Computed values

RuF5* + SiH3* → RuF4* + SiH3F* on Ru/Si-terminated RuSi(110) (CsCl-type)
functional: rev-vdW-DF2
remark: the saddle has no imaginary mode on a rigid slab; further bonds break past the saddle
Ru-F bond length in the transition state (breaking bond): 1.98 Å
d$_{TS}$(F-Si), forming bond: 2.82 Å
net QTAIM charge on the adsorbate in the transition state: -1.72 e
ΔE$_{ZPE}$‡ for the forward reaction: 0.02 eV

L10 PdZn (P4/mmm), r2SCAN structure
functional: DFT-PBEsol
⟨v$_{F}$⟩: 11.7 ×10⁵ m/s

the reaction CCC* → C2* + C* on Ir(211)
functional: harmonic transition-state theory on optB88-vdW//rev-vdW-DF2
remark: the same calculation in rev-vdW-DF2 missed its lab check on barriers; the barrier may be too low, as DFT didn't follow the whole path
log10 of the rate constant of the forward reaction in s⁻¹ at 200 °C: -1.4
log10 of the rate constant of the forward reaction in s⁻¹ at 300 °C: 1.1
log10 of the rate constant of the forward reaction in s⁻¹ at 400 °C: 2.9
log10(k$_{rev}$/s⁻¹) at 300 °C, per site at unit coverages: -4.9

the aqueous cleavage of the Si-O bond of Si(OSiH3)2(CH3)-OSiH3 (a cluster model of a low-k organosilicate) by water (helped by H2PO4⁻), 3 further explicit waters, etchant at 1 mol/L, associative path
functional: ωB97M-V/SMD//B3LYP-D4
remark: this method missed its lab check
largest free energy barrier at 25 °C measured from the reactants or any preceding minimum: 84.6 kJ mol⁻¹
decadic logarithm of the Eyring–Polanyi rate per bond in s⁻¹ at 25 °C with etchant at 1 mol dm⁻³: -2.0
log k$_{2}$ (Eyring, per bond, k$_{2}$ in M⁻¹ s⁻¹, 25 °C, infinite dilution): -2.0

a-InGaZnO$_{4}$ obtained at a quenching rate of 270 K ps⁻¹, Zn atom (bonded to 5 O; to 4 O without the defect; 2.56 Å from the defect) at interstitial H (charge +1; as a hydroxyl; nearest metals Zn at 2.2 Å, Ga at 2.4 Å, Zn at 2.6 Å, Zn at 2.7 Å and In at 2.7 Å)
functional: DFT-r2SCAN
remark: not checked against measurements; a learned potential made the glass; without the cell's charged background, about 0.2 eV higher per unit of positive charge; with the core hole its sign may differ
initial-state Zn 1s core-level binding energy shift relative to the Zn average in the defect-free film: -0.02 eV
ΔE$_{B}$(Zn 1s, initial state) with respect to the same site in the defect-free cell: -0.09 eV

gas-phase dissociation Ta(O)H(OiPr)2⁺ (rearranged) → TaH(OiPr)2⁺ + O
functional: ωB97M-V//ωB97X-D3(BJ)
remark: not checked against measurements
dissociation energy (T = 0 K): 7.03 eV

gas-phase electron-impact dissociative ionization W(O)H2 + e⁻ → O⁺ + WH2 + 2e⁻
functional: PBE0-D3(BJ)//ωB97X-D3(BJ)
remark: not checked against measurements
thermodynamic energy threshold E$_{thr}$ at 0 K: 21.20 eV

bare monoclinic ZrO$_{2}$(-111) substrate, ordered monolayer of the thiol C4H10S (R-SH → RS* + H*, R = butyl, H* on a surface anion), 4.51 molecules/nm², 2 per cell
functional: rev-vdW-DF2
remark: this kind of calculation missed its lab check; protons moved, so the layer isn't quite the equation's product
monolayer thickness (top atom of the uncoated surface to top atom of the molecules, excluding H): 5.5 Å

4H-SiC (P6$_{3}$mc, hexagonal), hydrogen interstitial defect, 4H polytype, charge +1, atom: C with 1 H at 1.11 Å and 4 Si at 1.94 to 2.01 Å, 1.1 Å from the defect
functional: HSE06 ΔSCF on r²SCAN geometries
remark: such values missed their lab check; it made C-H's shift too negative
C 1s core-level shift relative to the same site in the perfect crystal: 1.61 eV
C 1s XPS chemical shift vs. the mean of all carbon sites in the defect-free crystal: 1.59 eV

the reaction CHC* → CH* + C* on Si-terminated hexagonal MoSi2(10-11)
functional: rev-vdW-DF2
d$_{TS}$(C–C) of the breaking bond: 1.89 Å
magnitude of the TS imaginary frequency with the slab atoms held fixed: 431 cm-1
net QTAIM charge on the adsorbate in the transition state: -2.90 e
ΔE$_{ZPE}$‡ for the forward reaction: -0.09 eV

W(110) (clean surface), reaction HfCp(NMe2)3 → C11H22HfN3* + H* (by C-H scission; HfCp(NMe2)3 = (cyclopentadienyl)tris(dimethylamido)hafnium), simulation cell cross-section 1.13 nm²
functional: RPBE//r²SCAN+rVV10
remark: r2SCAN+rVV10 missed its lab check on barriers; crowded by its periodic images; the adsorbed molecule has a nearly broken bond
surface reaction barrier starting from the adsorbed state: 0.85 eV

amorphous SiO$_{2}$ surface with an OH density of 4.1 nm⁻², MoCl5 adsorbed on a full inhibitor layer of (3-aminopropyl)triethoxysilane (bound by APTES + H* → SiC7H18NO2* + C2H6O; 1.4 per nm²), simulation cell cross-section 1.45 nm²
functional: transition-state theory on optB88-vdW//r²SCAN+rVV10
remark: not checked against measurements; one patch of a glass that a learned potential made; the slab has a lower form; with estimated vibrations
E$_{a}$(molecular desorption, 400 °C) in the Arrhenius rate law: 0.73 eV
common logarithm of k$_{des}$ in s⁻¹ for the molecularly adsorbed species leaving intact at 250 °C: 9.5
common logarithm of k$_{des}$ in s⁻¹ for the molecularly adsorbed species leaving intact at 400 °C: 11.1
common logarithm of k$_{des}$ in s⁻¹ for the molecularly adsorbed species leaving intact at 550 °C: 12.1

H at the asymmetric 82° grain boundary (-1 3 -2)/(-1 0 1) in C54 TiSi2, lowest arrangement found, 4.97 solute atoms per nm², with a the shortest axis and c the longest
functional: LAK + Landauer transport
remark: the same calculation in r2SCAN missed its lab check on pure metals' clean boundaries
change in specific resistance relative to the clean grain boundary: 0.1 fΩ m²
areal resistance: 2.07 fΩ m²
⟨R⟩ for electrons impinging from the (-1 3 -2) grain: 56.5 %
⟨R⟩ for electrons impinging from the (-1 0 1) grain: 57.5 %
G/A (Landauer): 0.2756 ×10¹⁵ S/m²

the reaction RuCp2* + O* → Ru(Cp)* + cyclo[CH(O)CHCHCHCH]* on Ru(10-15)
functional: RPBE//rev-vdW-DF2
remark: only an estimate, as no saddle converged
activation energy relative to the separately adsorbed reactants: 1.93 eV

clean Si(111)-2×2 with adatoms, reaction SiH3CH3(g) → SiH3* + CH3* (dissociative adsorption; SiH3 goes to the Si rest atom and CH3 to the Si adatom) at an adatom and the nearest rest atom (bare Si and bare Si), slab area 1.54 nm² per cell
functional: r²SCAN+rVV10
ZPE correction to the activation energy relative to the adsorbed state: -0.02 eV
zero-point energy of the transition state relative to that of the isolated reactants: -0.01 eV
zero-point energy correction to the adsorption energy before reaction: 0.01 eV
zero-point correction to the reaction energy (from the separated reactants to the product): 0.03 eV

gas-phase dissociation MoO2Cl(NMe2) → MoO2Cl + NMe2
functional: r²SCAN-D4//ωB97X-D3(BJ)
remark: not checked against measurements
bond dissociation energy at 0 K: 3.63 eV

zinc blende SiGe (F-43m, cubic), copper interstitial defect, ordered alloy phase, nearly tetrahedral (~Td) spin-1/2 center, charge state 0
functional: PBEsol on HSE06 geometries
remark: probably depends on the cell's size
summed spin population Σρ(Cu): 0.11 electrons
summed spin population Σρ(Ge): 0.32 electrons
summed spin population Σρ(Si): 0.57 electrons

tetragonal (P42/nmc) Hf0.25Zr0.75O2 with Ge on 6.25% of the cation sites, stress-free, one quasi-random Zr23Hf7Ge2O64 cell
functional: DFT-r2SCAN
remark: not checked against measurements
min(a$_{pc}$, b$_{pc}$, c$_{pc}$): 5.074 Å
pseudocubic lattice parameter b$_{pc}$, with a$_{pc}$ ≤ b$_{pc}$ ≤ c$_{pc}$: 5.075 Å
largest of the three pseudocubic cell lengths: 5.232 Å

solid Al(C9H11F6N2O)(Me)2 (C9H11F6N2O has SMILES CN(C)CCN=C(C=C([O-])C(F)(F)F)C(F)(F)F), hypothetical molecular crystal built by substitution in the In analogue's structure, P21/c, 4 f.u. in the primitive cell, crystallographic disorder replaced by an ordered arrangement
functional: rev-vdW-DF2
mass density: 1.504 g/cm³
lattice parameter along the unique axis: 10.440 Å
lowest Γ-point optical phonon wavenumber: 6 cm-1

gas-phase RhCl(CO)$_{2}$⁺ production via e⁻ + RhCl(CO)$_{3}$ → RhCl(CO)$_{2}$⁺ + CO + 2e⁻
functional: PBE0-D3(BJ)//ωB97X-D3(BJ)
remark: not checked against measurements
thermodynamic energy threshold E$_{thr}$ at 0 K: 10.70 eV

a-Si$_{3}$N$_{4}$ with 4.3 NH$_{2}$/nm² and 4.3 NH/nm², reaction N-H* + MoCl5 → N-MoCl4* + HCl at a full inhibitor layer of 2,2,6,6-tetramethyl-3,5-heptanedione (enol) (bound by Hthd + NH2* → C11H19O2* + NH3; 1.7 per nm²), in-plane cell area 1.16 nm², pressure of the gas 10 Pa
functional: transition-state theory on optB88-vdW//r²SCAN+rVV10
remark: not checked against measurements; a higher saddle may lie on the way; from a constrained structure, not a true saddle; its edge-sharing tetrahedra may be unusually reactive; one patch of a glass that a learned potential made; the by-product is still bonded; the slab has a lower form; with estimated vibrations
decadic logarithm of the reverse reaction rate constant, k in s⁻¹, at 400 °C: 11.2

delta-Ni2Al3 (P-3m1), r2SCAN structure
functional: r²SCAN + Boltzmann transport with a constant mean free path
remark: not checked against measurements
orbital MR (B ⊥ I, Bλ = 100 T nm, three-axis average): 0.69 %
orbital MR (B ⊥ I, Bλ = 1000 T nm, three-axis average): 20 %
relative resistivity change from orbital motion in a longitudinal magnetic field, averaged over three axes at Bℓ = 100 T nm: 0.29 %
relative resistivity change from orbital motion in a longitudinal magnetic field, averaged over three axes at Bℓ = 1000 T nm: 6.1 %

AuCu3-type ScPd$_{3}$
functional: LAK
remark: not checked against measurements
areal ballistic conductance for transport normal to the (001) plane: 0.514 ×10¹⁵ S/m²
areal ballistic conductance for transport normal to the (110) plane: 0.552 ×10¹⁵ S/m²
areal ballistic conductance for transport normal to the (111) plane: 0.583 ×10¹⁵ S/m²
mean ballistic G/A, averaged over all planes: 0.553 ×10¹⁵ S/m²

Si$_{42}$C$_{10}$O$_{64}$ model of amorphous silicon oxycarbide containing 9 at.% carbon and no hydrogen, one He atom, guest in the most stable position of one cell, its centre 3.03 Å from the nearest atom of the empty glass, nearest guest–host pair He–O at 3.03 Å
functional: PBE0-D3(BJ) on r²SCAN+rVV10 geometries
remark: not checked against measurements; the glass is a bond-switching model
solution energy (relative to the free gas, negative if bound): -0.04 eV